Computed values

PtZnAl4As4 (I-4) | r²SCAN | bulk modulus K: 76 GPa
Na3Li4SrAg2Mg2Te8 (C2, No. 5) | r²SCAN | bulk modulus K: 28 GPa
HfTaB4 (R3m) | r²SCAN | bulk modulus K: 278 GPa
Mg8Al11Sn8As27 (I-4, No. 82) | r²SCAN+rVV10 | bulk modulus K: 62 GPa
HgSc2Hf2N3 (P6_3/mmc, No. 194) | LDA | bulk modulus K: 194 GPa
VRh4Cu3 (C2/m, No. 12) | r²SCAN | bulk modulus K: 218 GPa
Lu6FeV5O24 (I-4m2, No. 119) | r²SCAN+U | bulk modulus K: 148 GPa
Mg11Zn4TiS16 (I-42m, No. 121) | r²SCAN | bulk modulus K: 64 GPa
ordered Ba0.5Sr0.5HfO3 (Fm-3m, No. 225) | r²SCAN | bulk modulus K: 173 GPa
Ti7S8 (Amm2, No. 38) | GGA-PBEsol | bulk modulus K: 120 GPa
BaSi6ON8 (Imm2) | r²SCAN | bulk modulus K: 180 GPa
NiSn (C2/m, No. 12) | r²SCAN | bulk modulus K: 129 GPa
VNi3 (Cmcm, No. 63) | r²SCAN | bulk modulus K: 240 GPa
La6Zr3N10 (C2/m, No. 12) | r²SCAN | bulk modulus K: 128 GPa
Mg32PtV7O40 (P2/m, No. 10) | r²SCAN+U | bulk modulus K: 169 GPa
Fe7Cu6Si3 (P4/mmm, No. 123) | r²SCAN | bulk modulus K: 178 GPa
WB2O6 (Pmn2_1, No. 31) | r²SCAN | bulk modulus K: 25 GPa
α-lanthanum metaborate | GGA-PBEsol | bulk modulus K: 126 GPa
Sr12GeAs3N4 (Im-3, No. 204) | r²SCAN | bulk modulus K: 50 GPa
La3SnSb4S12 (P1) | r²SCAN+rVV10 | bulk modulus K: 35 GPa
ZrIrHg (Cmcm, No. 63) | LDA | bulk modulus K: 185 GPa
Ag15Pt2Ir15S32 (P2/m) | r²SCAN | bulk modulus K: 109 GPa
RbBa2PCl2 (P-3m1, No. 164) | r²SCAN+rVV10 | bulk modulus K: 27 GPa
CaPt5 (P6/mmm, No. 191) | r²SCAN | bulk modulus K: 186 GPa
BaZrN2 (P4/nmm, No. 129) | GGA-PBEsol | bulk modulus K: 109 GPa
Tl4TiS4 (P-43m, No. 215) | r²SCAN+rVV10 | bulk modulus K: 28 GPa
β1-PdZn | r²SCAN | bulk modulus K: 162 GPa
Sc5HfSe8 (Immm, No. 71) | r²SCAN | bulk modulus K: 66 GPa
Ca2NiSi3 (Fddd, No. 70) | r²SCAN | bulk modulus K: 77 GPa
ordered Mg0.25Cd0.75O (Pmn2_1, No. 31) | r²SCAN | bulk modulus K: 111 GPa
Ni3GaSi5 (Imm2, No. 44) | r²SCAN | bulk modulus K: 163 GPa
potassium hexafluoroosmate(V) (R-3, No. 148) | r²SCAN+rVV10 | bulk modulus K: 26 GPa